| formula | space group | theory | average volume per atom [A^3/atom] |
|---|---|---|---|
| SnReS3Se | C2/m | r²SCAN+D3(BJ) | 20.9 |
| CaPbS2 | P4/mmm | DFT-HSE06 | 25.0 |